Formula, Symmetry, measured, Functional, Formation energy [eV/atom]
Cs2TlCuF6, #225, -, r²SCAN, -2.4
DyNiGe3, #65, -, r²SCAN, -0.6
TiCrIr2B2, #189, -, r²SCAN, -0.7
Sr3Pd2Zn4, #12, -, r²SCAN, -0.4
NiIr2Zn5, #139, -, r²SCAN, -0.2
Hf2RhPt5, Pbam, -, r²SCAN, -1.1
MgNiCu, #74, -, r²SCAN, -0.1
NiP3O9, #2, -, r2SCAN+U, -2.0
Ba2NiIn, Cm, -, r2SCAN+rVV10, -0.2
Cs2AgBiF6, #225, -, r²SCAN, -2.5
BaNi4As3, #123, -, r²SCAN, -0.5
V3Te4, #176, -, r2SCAN+rVV10, -0.5
Sc2MgAu4Zn, R-3m, -, r²SCAN, -0.7
Cs2NaCrH6, #164, -, r²SCAN, -0.3
Pd5HgAs, #123, -, r²SCAN, -0.3
La2Ir, #62, -, r²SCAN, -0.7
Ca5Ag4Ga, #123, -, r²SCAN, -0.3
MgSn(SO4)3, R3c, -, r²SCAN, -1.7
Ni3IrZn, #14, -, r²SCAN, -0.1
YAu2(SO4)4, #12, -, r²SCAN, -1.4
SrRuSb2, #129, -, r2SCAN+rVV10, -0.6
Na3MgIr2O6, #12, -, r²SCAN, -1.6
YPdAuIn, #216, -, r²SCAN, -0.8
W3CrP8, Cm, -, r²SCAN, -0.4
La8Ir3Te4S, R-3m, -, r2SCAN+rVV10, -1.5
YScZn4, #71, -, r²SCAN, -0.4
SrAg2PuCl8, P-1, -, r2SCAN+rVV10, -1.8
Sc2W3O12, Pbcn, formation enthalpy -4657 kJ/mol, r²SCAN, -2.8
BaPd3Ag9, #12, -, r²SCAN, -0.2
KRaLaWO6, #216, -, r²SCAN, -2.9